DFT results

compound & system & theory & remark & result \\
\hline
an isolated pair of neutral Ir and Au atoms & lowest electronic state found, relative to the separate atoms & scalar-relativistic ωB97M-V & not checked against measurements; lacks spin-orbit coupling, which matters here & interaction potential at an internuclear distance of 2 Å 1.334 eV; interaction potential at an internuclear distance of 2.2 Å -1.162 eV; interaction potential at an internuclear distance of 2.4 Å -1.944 eV \\
two-atom system of uncharged Ca and Au in free space & lowest electronic state found, relative to the separated-atom limit & scalar-relativistic ωB97M-V & not checked against measurements & interaction potential at an internuclear distance of 2.2 Å -0.935 eV \\
two-atom system of uncharged Ne and Y in free space & lowest electronic state found, relative to the separated-atom limit & scalar-relativistic r2SCAN & not checked against measurements & interaction potential at an internuclear distance of 3 Å 0.073 eV; interaction potential at an internuclear distance of 3.25 Å 0.038 eV \\
two-atom system of uncharged Al and Cu in free space & lowest electronic state found, relative to the separated-atom limit & scalar-relativistic r2SCAN & not checked against measurements & interaction potential at an internuclear distance of 0.2 Å 7200.6 eV; interaction potential at an internuclear distance of 0.25 Å 4575.4 eV; interaction potential at an internuclear distance of 0.3 Å 2986.6 eV; interaction potential at an internuclear distance of 0.35 Å 2020.4 eV; interaction potential at an internuclear distance of 0.4 Å 1409.8 eV; interaction potential at an internuclear distance of 0.45 Å 1009.7 eV \\
two-atom system of uncharged Se and Hg in free space & lowest electronic state found, relative to the separated-atom limit & scalar-relativistic ωB97M-V & not checked against measurements & interaction potential at an internuclear distance of 1.4 Å 36.40 eV; interaction potential at an internuclear distance of 1.5 Å 23.07 eV; interaction potential at an internuclear distance of 1.6 Å 14.39 eV; interaction potential at an internuclear distance of 1.8 Å 5.056 eV; interaction potential at an internuclear distance of 2 Å 1.285 eV; interaction potential at an internuclear distance of 2.2 Å -0.011 eV \\
two-atom system of uncharged Ca and Cr in free space & lowest electronic state found, relative to the separated-atom limit & scalar-relativistic r2SCAN & not checked against measurements & interaction potential at an internuclear distance of 1.8 Å 2.732 eV; interaction potential at an internuclear distance of 2 Å 1.523 eV; interaction potential at an internuclear distance of 2.2 Å 0.824 eV; interaction potential at an internuclear distance of 2.4 Å 0.118 eV; interaction potential at an internuclear distance of 2.6 Å -0.312 eV \\
two-atom system of uncharged V and Bi in free space & lowest electronic state found, relative to the separated-atom limit & scalar-relativistic Hartree-Fock & not checked against measurements; lacks spin-orbit coupling, which matters here & interaction potential at an internuclear distance of 1 Å 206.3 eV; interaction potential at an internuclear distance of 1.1 Å 141.1 eV; interaction potential at an internuclear distance of 1.2 Å 95.95 eV; interaction potential at an internuclear distance of 1.3 Å 65.33 eV; interaction potential at an internuclear distance of 1.4 Å 44.91 eV; interaction potential at an internuclear distance of 1.5 Å 30.98 eV \\
two-atom system of uncharged Si and Ge in free space & lowest electronic state found, relative to the separated-atom limit & scalar-relativistic r2SCAN & not checked against measurements & interaction potential at an internuclear distance of 1.1 Å 43.51 eV; interaction potential at an internuclear distance of 1.2 Å 28.33 eV; interaction potential at an internuclear distance of 1.3 Å 18.01 eV; interaction potential at an internuclear distance of 1.4 Å 10.88 eV; interaction potential at an internuclear distance of 1.5 Å 5.970 eV; interaction potential at an internuclear distance of 1.6 Å 2.658 eV \\
two-atom system of uncharged I and Os in free space & lowest electronic state found, relative to the separated-atom limit & scalar-relativistic Hartree-Fock & not checked against measurements & interaction potential at an internuclear distance of 0.9 Å 514.4 eV; interaction potential at an internuclear distance of 1 Å 329.5 eV; interaction potential at an internuclear distance of 1.1 Å 214.4 eV \\
two-atom system of uncharged K and Cr in free space & lowest electronic state found, relative to the separated-atom limit & scalar-relativistic CCSD(T) & not checked against measurements & interaction potential at an internuclear distance of 1.8 Å 3.774 eV \\
two-atom system of uncharged Fe and Ta in free space & lowest electronic state found, relative to the separated-atom limit & scalar-relativistic ωB97M-V & not checked against measurements & interaction potential at an internuclear distance of 0.3 Å 10392.3 eV; interaction potential at an internuclear distance of 0.35 Å 6888.0 eV; interaction potential at an internuclear distance of 0.4 Å 4651.9 eV; interaction potential at an internuclear distance of 0.45 Å 3227.7 eV; interaction potential at an internuclear distance of 0.5 Å 2303.7 eV; interaction potential at an internuclear distance of 0.6 Å 1237.3 eV \\
two-atom system of uncharged He and Ar in free space & lowest electronic state found, relative to the separated-atom limit & scalar-relativistic r2SCAN & this method missed its lab check on noble gases' repulsion below 80 eV & interaction potential at an internuclear distance of 0.05 Å 7409.8 eV; interaction potential at an internuclear distance of 0.07 Å 4743.3 eV; interaction potential at an internuclear distance of 0.1 Å 2836.6 eV; interaction potential at an internuclear distance of 0.125 Å 2006.1 eV; interaction potential at an internuclear distance of 0.15 Å 1492.7 eV; interaction potential at an internuclear distance of 0.2 Å 921.1 eV \\
two-atom system of uncharged C and Al in free space & lowest electronic state found, relative to the separated-atom limit & scalar-relativistic CCSD(T) & not checked against measurements & interaction potential at an internuclear distance of 0.07 Å 10151.3 eV; interaction potential at an internuclear distance of 0.1 Å 6035.0 eV; interaction potential at an internuclear distance of 0.125 Å 4238.4 eV; interaction potential at an internuclear distance of 0.15 Å 3128.6 eV; interaction potential at an internuclear distance of 0.2 Å 1899.8 eV; interaction potential at an internuclear distance of 0.25 Å 1260.6 eV \\
an isolated pair of neutral K and Cd atoms & lowest electronic state found, relative to the separate atoms & scalar-relativistic LDA & not checked against measurements & interaction potential at an internuclear distance of 3.25 Å -0.189 eV; interaction potential at an internuclear distance of 3.5 Å -0.231 eV \\
two-atom system of uncharged Al and As in free space & lowest electronic state found, relative to the separated-atom limit & scalar-relativistic CCSD(T) & not checked against measurements & interaction potential at an internuclear distance of 1.8 Å 0.499 eV; interaction potential at an internuclear distance of 2 Å -1.040 eV; interaction potential at an internuclear distance of 2.2 Å -1.741 eV \\
two-atom system of uncharged Rb and Ir in free space & lowest electronic state found, relative to the separated-atom limit & scalar-relativistic ωB97M-V & not checked against measurements & interaction potential at an internuclear distance of 0.8 Å 608.9 eV; interaction potential at an internuclear distance of 0.9 Å 372.3 eV; interaction potential at an internuclear distance of 1 Å 229.3 eV \\
an isolated pair of neutral Ar and Kr atoms & lowest electronic state found, relative to the separate atoms & scalar-relativistic r2SCAN & this method missed its lab check on noble gases' repulsion below 80 eV & interaction potential at an internuclear distance of 0.5 Å 1245.9 eV; interaction potential at an internuclear distance of 0.6 Å 709.6 eV; interaction potential at an internuclear distance of 0.7 Å 444.2 eV; interaction potential at an internuclear distance of 0.8 Å 294.5 eV; interaction potential at an internuclear distance of 0.9 Å 200.0 eV; interaction potential at an internuclear distance of 1 Å 136.7 eV \\
two-atom system of uncharged Hf and Re in free space & lowest electronic state found, relative to the separated-atom limit & scalar-relativistic r2SCAN & not checked against measurements; lacks spin-orbit coupling, which matters here & interaction potential at an internuclear distance of 1.1 Å 153.5 eV; interaction potential at an internuclear distance of 1.2 Å 91.02 eV; interaction potential at an internuclear distance of 1.3 Å 53.07 eV; interaction potential at an internuclear distance of 1.4 Å 29.82 eV; interaction potential at an internuclear distance of 1.5 Å 15.69 eV; interaction potential at an internuclear distance of 1.6 Å 7.296 eV \\
two-atom system of uncharged Na and Mn in free space & lowest electronic state found, relative to the separated-atom limit & scalar-relativistic r2SCAN & not checked against measurements & interaction potential at an internuclear distance of 0.45 Å 776.7 eV; interaction potential at an internuclear distance of 0.5 Å 561.9 eV; interaction potential at an internuclear distance of 0.6 Å 318.2 eV; interaction potential at an internuclear distance of 0.7 Å 197.4 eV; interaction potential at an internuclear distance of 0.8 Å 129.1 eV; interaction potential at an internuclear distance of 0.9 Å 84.83 eV \\
an isolated pair of neutral He and Cd atoms & lowest electronic state found, relative to the separate atoms & scalar-relativistic LDA & not checked against measurements & interaction potential at an internuclear distance of 0.3 Å 846.3 eV; interaction potential at an internuclear distance of 0.35 Å 584.1 eV; interaction potential at an internuclear distance of 0.4 Å 411.4 eV; interaction potential at an internuclear distance of 0.45 Å 296.3 eV; interaction potential at an internuclear distance of 0.5 Å 218.2 eV; interaction potential at an internuclear distance of 0.6 Å 126.0 eV \\
an isolated pair of neutral Ru and Sn atoms & lowest electronic state found, relative to the separate atoms & scalar-relativistic ωB97M-V & not checked against measurements & interaction potential at an internuclear distance of 1.4 Å 43.72 eV; interaction potential at an internuclear distance of 1.5 Å 27.58 eV; interaction potential at an internuclear distance of 1.6 Å 16.91 eV; interaction potential at an internuclear distance of 1.8 Å 5.059 eV; interaction potential at an internuclear distance of 2 Å 0.013 eV; interaction potential at an internuclear distance of 2.2 Å -1.778 eV \\
an isolated pair of neutral Kr and Sb atoms & lowest electronic state found, relative to the separate atoms & scalar-relativistic PBE0 & not checked against measurements & interaction potential at an internuclear distance of 2.2 Å 3.442 eV; interaction potential at an internuclear distance of 2.4 Å 2.173 eV; interaction potential at an internuclear distance of 2.6 Å 1.544 eV; interaction potential at an internuclear distance of 2.8 Å 0.866 eV; interaction potential at an internuclear distance of 3 Å 0.478 eV; interaction potential at an internuclear distance of 3.25 Å 0.221 eV \\
an isolated pair of neutral Cu and Lu atoms & lowest electronic state found, relative to the separate atoms & scalar-relativistic ωB97M-V & not checked against measurements & interaction potential at an internuclear distance of 1.4 Å 20.66 eV; interaction potential at an internuclear distance of 1.5 Å 12.86 eV; interaction potential at an internuclear distance of 1.6 Å 7.947 eV; interaction potential at an internuclear distance of 1.8 Å 2.532 eV; interaction potential at an internuclear distance of 2 Å -0.136 eV; interaction potential at an internuclear distance of 2.2 Å -1.444 eV \\
two-atom system of uncharged Sc and Tc in free space & lowest electronic state found, relative to the separated-atom limit & scalar-relativistic r2SCAN & not checked against measurements; r2SCAN's free Tc atom has a configuration that isn't the lowest in CCSD(T) & interaction potential at an internuclear distance of 1.5 Å 3.741 eV; interaction potential at an internuclear distance of 1.6 Å 0.472 eV; interaction potential at an internuclear distance of 1.8 Å -2.441 eV; interaction potential at an internuclear distance of 2 Å -3.115 eV \\
two-atom system of uncharged Ar and K in free space & lowest electronic state found, relative to the separated-atom limit & scalar-relativistic ωB97M-V & not checked against measurements & interaction potential at an internuclear distance of 0.45 Å 1072.9 eV; interaction potential at an internuclear distance of 0.5 Å 813.9 eV; interaction potential at an internuclear distance of 0.6 Å 502.3 eV; interaction potential at an internuclear distance of 0.7 Å 332.3 eV; interaction potential at an internuclear distance of 0.8 Å 219.4 eV; interaction potential at an internuclear distance of 0.9 Å 143.9 eV \\
two-atom system of uncharged P and Os in free space & lowest electronic state found, relative to the separated-atom limit & scalar-relativistic PBE0 & not checked against measurements; lacks spin-orbit coupling, which matters here & interaction potential at an internuclear distance of 0.9 Å 194.9 eV; interaction potential at an internuclear distance of 1 Å 120.1 eV; interaction potential at an internuclear distance of 1.1 Å 73.80 eV; interaction potential at an internuclear distance of 1.2 Å 45.17 eV; interaction potential at an internuclear distance of 1.3 Å 27.01 eV; interaction potential at an internuclear distance of 1.4 Å 14.83 eV \\
two-atom system of uncharged Fe and Pb in free space & lowest electronic state found, relative to the separated-atom limit & scalar-relativistic r2SCAN & not checked against measurements & interaction potential at an internuclear distance of 0.8 Å 474.9 eV; interaction potential at an internuclear distance of 0.9 Å 295.0 eV \\
an isolated pair of neutral Ar and Pb atoms & lowest electronic state found, relative to the separate atoms & scalar-relativistic PBE0 & not checked against measurements; lacks spin-orbit coupling, which matters here & interaction potential at an internuclear distance of 2.8 Å 0.124 eV; interaction potential at an internuclear distance of 3 Å 0.019 eV \\
an isolated pair of neutral H and Hf atoms & lowest electronic state found, relative to the separate atoms & scalar-relativistic r2SCAN & not checked against measurements & interaction potential at an internuclear distance of 0.3 Å 488.3 eV; interaction potential at an internuclear distance of 0.35 Å 333.7 eV; interaction potential at an internuclear distance of 0.4 Å 236.4 eV \\
two-atom system of uncharged Ne and P in free space & lowest electronic state found, relative to the separated-atom limit & scalar-relativistic r2SCAN & not checked against measurements & interaction potential at an internuclear distance of 0.1 Å 11157.3 eV; interaction potential at an internuclear distance of 0.125 Å 7836.1 eV; interaction potential at an internuclear distance of 0.15 Å 5790.8 eV; interaction potential at an internuclear distance of 0.2 Å 3445.6 eV; interaction potential at an internuclear distance of 0.25 Å 2178.8 eV; interaction potential at an internuclear distance of 0.3 Å 1442.1 eV \\
two-atom system of uncharged Pd and Ir in free space & lowest electronic state found, relative to the separated-atom limit & scalar-relativistic MP2 & not checked against measurements; lacks spin-orbit coupling, which matters here & interaction potential at an internuclear distance of 1.1 Å 156.4 eV; interaction potential at an internuclear distance of 1.2 Å 97.17 eV; interaction potential at an internuclear distance of 1.3 Å 60.40 eV; interaction potential at an internuclear distance of 1.4 Å 36.74 eV; interaction potential at an internuclear distance of 1.5 Å 21.81 eV; interaction potential at an internuclear distance of 1.6 Å 12.44 eV \\
an isolated pair of neutral Nb and Rh atoms & lowest electronic state found, relative to the separate atoms & scalar-relativistic MP2 & not checked against measurements; less sure, as one determinant describes the pair poorly; far from CCSD(T), as second order isn't enough & interaction potential at an internuclear distance of 1.6 Å 0.365 eV; interaction potential at an internuclear distance of 1.8 Å -5.490 eV; interaction potential at an internuclear distance of 2 Å -6.307 eV \\